Calculated properties

| Compound | Case | Functional | Remark | Segregation energy at the preferred site with respect to the substitutional position in bulk Ag (negative = exothermic) [eV] |
|---|---|---|---|---|
| Te-doped Σ9 (221)[1-10] symmetric tilt grain boundary of fcc Ag | A = 0.76 nm² per solute | RPBE | the same calculation in r2SCAN missed its lab check | -0.27 |